Calculated properties

| formula | symmetry | system | functional | remark | result |
|---|---|---|---|---|---|
| CH<sub>3</sub>CH(CH<sub>2</sub>)NCHCH(ads) → CH<sub>3</sub>CH(CH)NCHCH(ads) + H(ads) on NiSi(010) (Ni/Si termination, b < a < c) | - | - | optB88-vdW//rev-vdW-DF2 | the same calculation in rev-vdW-DF2 missed its lab check | reaction barrier measured from the adsorbed reactant 1.32 eV |
| amorphous mixed oxide of indium, gallium and zinc in the atomic proportions 10:1:1 | - | In atom (bonded to 5 O; 3.95 Å from the defect) at an O vacancy (charge +2; the missing O was bonded to 3 In and 1 Zn; nearest metals In at 2.0 Å, Zn at 2.2 Å, In at 2.2 Å, In at 2.9 Å and Zn at 3.1 Å) | r²SCAN | not checked against measurements; a learned potential made the glass; includes a lasting rearrangement of the glass; without the cell's charged background, about 0.2 eV higher per unit of positive charge; with the core hole its sign may differ | initial-state ΔBE(In 1s) vs. the In mean in the defect-free film 0.19 eV; initial-state In 1s core-level shift (CLS) from the same atom's binding energy in the pristine structure 0.04 eV |
| aqueous oxidation of the Ge-H bond of GeH2(GeH3)-H (a cluster model of germanium) by H2O2 with F⁻ | - | microsolvated by 3 additional waters, 1 M etchant with its components preassociated, oxidation in a single step | LC-ωPBE-D3(BJ)/SMD//B3LYP-D4 | this method missed its lab check; the change with temperature is unreliable; B3LYP-D4 and ωB97M-V disagree, so the saddle may be misplaced; ωB97M-V's barriers for Ge and SiGe are far above those from measured etch rates | log10 k (Eyring, per bond, k in s⁻¹, 80 °C, 1 M preassociated etchant) -16.7 |
| unpassivated, adsorbate-free Ge(001) surface, 2×1 | - | reaction AsH3(g) → AsH2* + H* (dissociative adsorption; AsH2 goes to the Ge atom and H to the P atom) at the two atoms of one dimer (bare Ge and bare P), in-plane supercell area 2.56 nm² | transition-state theory on HSE06-D3(BJ)//r²SCAN+rVV10 | r2SCAN+rVV10 missed its lab check on barriers; its electronic state is in doubt | log10 r (r in s⁻¹ per free site), from the gas phase at 1 Torr and 300 °C 2.8; log10 r (r in s⁻¹ per free site), from the gas phase at 1 Torr and 400 °C 2.8; log10 r (r in s⁻¹ per free site), from the gas phase at 1 Torr and 500 °C 2.8 |
| aluminum nitride | - | Ru-for-Al substitution, defect conc. 1E20/cm3, q = -2, 3 unpaired e⁻, directional avg., excl. free-carrier scattering | PBEsol (partly with r²SCAN force constants) + T-matrix and Boltzmann transport | the same calculation in r2SCAN missed its lab check on dopants that give free carriers; the defect's scattering is probably a little low; leaves out scattering by the defect's spin or reorientation | loss of lattice thermal conductivity (LTC) at 300 K 69 %; added lattice thermal resistivity Δ(1/κ<sub>L</sub>) at 300 K 7.1 m K/kW |
| monoclinic gallium oxide | - | Li-for-Ga substitution next to a Be-for-Ga substitution, charge -2, spin 1/2, on the Ga site with 4 O at a mean 1.84 Å and the Ga site with 6 O at a mean 2.00 Å, about C1 symmetry, nucleus: O with 1 Be at 1.69 Å, 1 Ga at 1.88 Å and 1 Li at 2.26 Å, with the most spin | r²SCAN on HSE06 geometries | - | ¹⁷O quadrupole coupling constant -11.9 MHz; net spin within the atom's Voronoi cell 0.793 electrons |
| F-terminated Si<sub>0.5</sub>Ge<sub>0.5</sub>(100)-(2×1) with one F per dimer atom | - | etch step (*Ge)(*Si)(*SiF)GeF + HF(g) → (*Si)(*SiF)GeF2 + *GeH (HF breaking the Ge-Ge back bond), reacting Ge (pre-reaction bonds Ge–F 1.75, Ge–Si 2.40/2.47, Ge–Ge 2.43 Å), 2.43 Å bond broken, 1.22 nm² slab cell | r²SCAN+rVV10 | one random arrangement of the alloy | final-state length of the newly formed Ge–F bond 1.74 Å; final-state length of the newly formed Ge–H bond 1.53 Å |
| monoclinic hafnium oxide | P2<sub>1</sub>/c | Ti-for-Hf substitution next to a C-for-O substitution, charge -1, spin 1/2, on the O site with 4 Hf at a mean 2.20 Å, about C1 symmetry, nucleus: O with 3 Hf at 2.11 to 2.18 Å and 1 Ti at 2.31 Å, 2.55 Å from the atom with the most spin | PBEsol on HSE06 geometries | this charge is never the stable one | isotropic hyperfine parameter a for ¹⁷O -22.5 MHz; ¹⁷O dipolar hyperfine coupling T (A∥ = a<sub>iso</sub> + 2T) -10.9 MHz; ¹⁷O quadrupole coupling constant -1.41 MHz; net spin within the atom's Voronoi cell 0.071 electrons |